{"compound": "AgBaBr₃", "space_group": "C2/m, monoclinic", "method": "r²SCAN+rVV10", "energy offset between the first and second valence bands [eV]": 0.20}
{"compound": "B₂K₂O₆Pb", "space_group": "R3̄m, rhombohedral", "method": "DFT-r2SCAN", "shortest B–O distance [Å]": 1.38, "shortest Pb–O distance [Å]": 2.15, "shortest K–O distance [Å]": 2.81}
{"compound": "Rb3Mn2F7", "space_group": "I4/mmm", "method": "r²SCAN+U", "m_e* in the ab plane [mₑ]": 0.49, "effective electron mass in the c direction [mₑ]": 0.54}
{"compound": "AlGe₂Ni₇", "space_group": "I4/mmm, tetragonal", "method": "DFT-r2SCAN", "unscreened Drude plasma energy [eV]": 3.51, "smallest principal Drude plasma energy ħω_p [eV]": 3.31, "energy of the lowest plasmon mode [eV]": 17.48, "−Re(ε)/Im(ε) at a wavelength of 633 nm": 0.54, "absorptance averaged over the solar spectrum in the opaque limit [%]": 36, "visible transmittance T_vis at a film thickness of 10 nm [%]": 29}
{"compound": "Br₆Rb₃V", "space_group": "P2₁/c, monoclinic", "method": "r²SCAN+U+rVV10", "shortest V–Br distance [Å]": 2.55, "shortest Rb–Br distance [Å]": 3.26}
{"compound": "C₁₂H₁₄CaN₄O₈", "space_group": "C2/c, monoclinic", "method": "r²SCAN+rVV10", "average Bader volume per Ca atom [Å^3]": 11.6, "average Bader volume per C atom [Å^3]": 9.8, "average Bader volume per O atom [Å^3]": 15.6, "average Bader volume per N atom [Å^3]": 10.5, "average Bader volume per H atom [Å^3]": 5.7}
{"compound": "Ba₃Ge₃Zn₂", "space_group": "Cmcm, orthorhombic", "method": "DFT-r2SCAN", "400–700 nm absorption cross section per volume of a sphere in water in the small-particle limit [μm²/μm³]": 11, "700–1350 nm absorption cross section per volume of a sphere in water in the small-particle limit [μm²/μm³]": 2.8}
{"compound": "F₇NaNi₂Rb₂", "space_group": "I4/mmm, tetragonal", "method": "r²SCAN+U", "m_h* (ab plane) [mₑ]": 40}
{"compound": "ordered CaIn₀.₅Al₀.₅", "space_group": "Fm3̄m, cubic", "method": "DFT-r2SCAN", "number of 5s electrons per indium atom in filled states": 1.6, "E_F-referenced center of mass of the occupied In 5s partial DOS [eV]": -5.37, "number of 5p electrons per indium atom in filled states": 2.8, "E_F-referenced center of mass of the occupied In 5p partial DOS [eV]": -1.62, "number of 3p electrons per aluminum atom in filled states": 2.7, "E_F-referenced center of mass of the occupied Al 3p partial DOS [eV]": -1.50}
{"compound": "Ni₂SbSc", "space_group": "P6₃/mmc, hexagonal", "method": "DFT-r2SCAN", "modulus of the nickel nuclear quadrupole coupling e²Qq/h [MHz]": 12.7, "highest zero-field quadrupole resonance frequency of the Ni nuclei [MHz]": 6.35, "antimony electric field gradient (V_zz) [×10²¹ V/m²]": 12.2, "asymmetry parameter η of the Sb EFG tensor": 0.00, "modulus of the antimony nuclear quadrupole coupling e²Qq/h [MHz]": 160, "highest zero-field quadrupole resonance frequency of the Sb nuclei [MHz]": 47.9}
{"compound": "CuTe₈Zr₄", "space_group": "F4̄3m, cubic", "method": "r²SCAN+rVV10", "colour parameter L*": 63, "CIELAB a*": 4, "b* coordinate in CIELAB colour space": 9, "C*": 10}
{"compound": "NH4KI2", "space_group": "I41/amd", "method": "DFT-HSE06", "calculated min. direct gap [eV]": 4.72, "calculated E_g^SOC [eV]": 4.38, "calculated E_g^dir (with SOC) [eV]": 4.38}
{"compound": "Ba₈Pd₂Pt", "space_group": "C2/m, monoclinic", "method": "DFT-r2SCAN", "palladium electric field gradient (V_zz) [×10²¹ V/m²]": -3.93, "asymmetry parameter η of the Pd EFG tensor": 0.62, "modulus of the palladium nuclear quadrupole coupling e²Qq/h [MHz]": 62.6, "highest zero-field quadrupole resonance frequency of the Pd nuclei [MHz]": 17.7}
{"compound": "CoMoZn", "space_group": "I4mm, tetragonal", "method": "DFT-r2SCAN", "colour parameter L*": 81, "CIELAB a*": 0.00, "b* coordinate in CIELAB colour space": 1, "C*": 1}
{"compound": "CH7N5O3", "space_group": "P-1", "method": "r²SCAN+SOC", "magnitude of the valence-band spin splitting [meV]": 0.00, "α (VB spin splitting) [eV Å]": 0.00, "spin-orbit-induced spin splitting in the conduction band [meV]": 0.00, "SOC-induced spin-splitting parameter α (conduction band) [eV Å]": 0.00}
{"compound": "MgNb₄Se₈", "space_group": "C2/m, monoclinic", "method": "DFT-r2SCAN", "formation energy per atom [eV/atom]": -1.05}